Calculated properties

formula, space group, case, theory, remark, result
Mn5Ni, P-62m, "(10-10) surface, 3.7 Å film", HSE06 hybrid DFT, -, work function Φ 4.6 eV
FrZnAs, P63/mmc, "neutral Li in an interstitial position (Li(i)), 24-atom supercell", rMS-RPBEl, -, calculated E_LUMO − E_HOMO 0.000 eV
delta′-Ti2N, -, -, MS-B86bl, -, N(E) within ~0.4 eV of E_F 0.453 states/eV per atom
BiInTe3, P-1, "neutral Bi vacancy, 30-atom cell, from the pure elements", r²SCAN+rVV10, doubtful: it includes the strain energy of another functional's geometry, formation energy E_f 1.4 eV